{"formula": "a rearranged form of bare β-Ga2O3(010), after adsorbing 2.9 HBr per nm²", "case": "1.37 nm² cell", "xc": "rev-vdW-DF2//r2SCAN+rVV10", "shift of the vacuum level from the unmodified surface (against the potential deep in the slab) [eV]": -0.15}
{"formula": "originally adsorbate-free Si(100) with buckled dimer rows in p(2×2) order, with 6.8 HBr nm⁻² added by adsorption", "case": "1.18 nm² cell", "xc": "HSE06//r2SCAN+rVV10", "remark": "a rebuilt layer, which a real surface needn't reach; r2SCAN+rVV10 missed its lab check on level shifts", "shift of the vacuum level from the unmodified surface (against the potential deep in the slab) [eV]": 0.45}
{"formula": "hydroxylated (0001) face of hexagonal-phase La₂O₃ in a rearranged configuration with OH, after exchanging 10.0 OH per square nanometer for fluorine", "case": "1.20 nm² cell", "xc": "r2SCAN+rVV10", "remark": "a rebuilt layer, which a real surface needn't reach", "shift of the vacuum level from the unmodified surface (against the potential deep in the slab) [eV]": 1.44}
{"formula": "otherwise bare amorphous HfO₂ slab carrying 7.5 adsorbed HCl per nm²", "case": "1.20 nm² cell", "xc": "RPBE//r2SCAN+rVV10", "remark": "a rebuilt layer, which a real surface needn't reach; one patch of a glass that a learned potential made", "shift of the vacuum level from the unmodified surface (against the potential deep in the slab) [eV]": -0.20}
{"formula": "(111)-oriented bixbyite In₂O₃ with 1.7 oxygen atoms per nm² of its clean surface exchanged for fluorine at 2 F per O", "case": "1.78 nm² cell", "xc": "HSE06//r2SCAN+rVV10", "shift of the vacuum level from the unmodified surface (against the potential deep in the slab) [eV]": 0.46}
{"formula": "AlN(10-10), with one OH on each top Al and one H on each top N, after replacing 2.2 OH per nm² by F", "case": "0.93 nm² cell", "xc": "r2SCAN+rVV10", "remark": "the starting surface has a lower form", "shift of the vacuum level from the unmodified surface (against the potential deep in the slab) [eV]": 0.47}
{"formula": "hydroxylated wurtzite ZnO(0001), with 5.6 bridging OH per nm², after replacing 3.7 OH per nm² by Cl", "case": "1.08 nm² cell", "xc": "rev-vdW-DF2//r2SCAN+rVV10", "remark": "the polar slab has an unscreened field", "shift of the vacuum level from the unmodified surface (against the potential deep in the slab) [eV]": 2.21}
{"formula": "fluorinated α-Al2O3(0001), with 15.3 bridging F per nm², after adsorbing 0.7 HF per nm²", "case": "1.37 nm² cell", "xc": "r2SCAN+rVV10", "shift of the vacuum level from the unmodified surface (against the potential deep in the slab) [eV]": 0.44}
{"formula": "hydroxylated rutile SnO2(110), with 4.7 terminal OH and 4.7 bridging OH per nm², after adsorbing 3.1 HCl per nm²", "case": "1.29 nm² cell", "xc": "r2SCAN+rVV10", "remark": "sensitive to the slab's thickness", "shift of the vacuum level from the unmodified surface (against the potential deep in the slab) [eV]": 0.47}
{"formula": "rearranged configuration of the OH-covered amorphous SiO₂ surface after exchange of 2.8 OH groups per nm² for F", "case": "1.45 nm² cell", "xc": "RPBE//r2SCAN+rVV10", "remark": "one patch of a glass that a learned potential made", "shift of the vacuum level from the unmodified surface (against the potential deep in the slab) [eV]": 0.63}
{"formula": "initially bare rutile TiO₂(110) surface at HBr coverage of 3.5 nm⁻²", "case": "1.15 nm² cell", "xc": "HSE06//r2SCAN+rVV10", "remark": "sensitive to the slab's thickness", "shift of the vacuum level from the unmodified surface (against the potential deep in the slab) [eV]": 0.66}
{"formula": "Si0.5Ge0.5(100), with OH on each dimer's Si and H on its Ge, on alternate sides of the row, after replacing 1.6 OH per nm² by Cl", "case": "1.23 nm² cell", "xc": "HSE06//r2SCAN+rVV10", "remark": "one random arrangement of the alloy; r2SCAN+rVV10 missed its lab check on level shifts", "shift of the vacuum level from the unmodified surface (against the potential deep in the slab) [eV]": 0.41}